{"formula": "CrMoCN", "sg": "P3m1", "case": "Ti at the Mo position, 1 out of 9", "xc": "DFT-PBE", "remark": "doubtful", "density of states within about 0.4 eV of the Fermi level [states/eV per atom]": 0.453}
{"formula": "SnF2", "sg": "P41212", "case": "(001) surface, 15.0 Å film", "xc": "PBE0@PBE", "ionization energy [eV]": 6.86}
{"formula": "IrPtSi2", "case": "(100)-oriented film, slab thickness of about 7 Å, surface indexed in the ordered cell", "xc": "DFT (LDA)", "work function [eV]": 5.14}
{"formula": "molybdenum diarsenide", "sg": "I4/mmm", "case": "(1 0 0) slab, t_film = 6.7 Å", "xc": "RPBE", "density of states within about 0.2 eV of the Fermi level [states/eV per atom]": 0.585}
{"formula": "CeMg2Si2-type BaPd2As2", "case": "neutral As-on-Pd antisite, 30-atom cell, chemical potentials of the pure elements", "xc": "DFT (r2SCAN)", "formation energy [eV]": 1.49}
{"formula": "YScNb2O8", "sg": "P2", "case": "neutral Nb interstitial, 24-atom cell", "xc": "DFT-PBEsol", "net spin moment of the cell [μB]": 1, "largest spin moment on one atom [μB]": 0.349}
{"formula": "ZnSnBi2", "sg": "R3m", "case": "(11-20) surface, 7.0 Å film", "xc": "DFT-PBE", "surface energy [J/m2]": 0.33}
{"formula": "chalcopyrite copper indium diselenide", "case": "neutral Cu-on-In antisite, 32-atom cell, chemical potentials of the pure elements", "xc": "DFT-PBEsol", "formation energy [eV]": 1.13}
{"formula": "InGa2Sb3", "sg": "Cm", "xc": "SevenNet-0 (machine-learned potential)", "volume [Å³/atom]": 32.2}
{"formula": "hafnium oxide", "sg": "P42/nmc", "case": "Sn at the Hf position, 1 out of 8", "xc": "hybrid DFT (HSE06)", "computed widest gap near the Fermi level [eV]": 5.856, "computed gap between filled and empty levels [eV]": 5.856, "experiment": "undoped HfO2 (phase not stated): band gap = 5.65 eV (300 K)"}
{"formula": "HfTe2", "sg": "P-3m1", "case": "neutral Te vacancy, 27-atom cell", "xc": "PBE+D3(BJ)", "density of states within about 0.4 eV of the Fermi level [states/eV per atom]": 0.371}
{"formula": "3R-WS2", "sg": "R3m", "case": "sheet, 1 layer", "xc": "DFT-PBEsol", "electron affinity [eV]": 3.86}